Calculated properties

Compound, System, Theory, Remark, Valence-band maximum (VBM) of the upper half-slab on the absolute vacuum scale [eV], "Lowest unoccupied state in the upper half of the slab, referenced to the vacuum level [eV]"
"initially bare hexagonal La2O3(0001), after adsorbing 5.8 HBr per nm²", 1.20 nm² cell, HSE06//r2SCAN+rVV10, "a rebuilt layer, which a real surface needn't reach", -7.67, -2.95
"4H-SiC(000-1), with one H on each top C atom, after replacing 1.0 H per nm² by Br", 0.98 nm² cell, r2SCAN+rVV10, on the hexagonally stacked one of this polytype's two terraces; this method missed its lab check on level shifts, -4.57, -1.78
"HF/Si(111)-(2×2) (adatoms plus rest atoms) at 3.9 HF nm⁻², from the clean surface", A = 1.53 nm² per surface cell, r2SCAN+rVV10, "a rebuilt layer, which a real surface needn't reach; this method missed its lab check on level shifts", -5.66, -4.45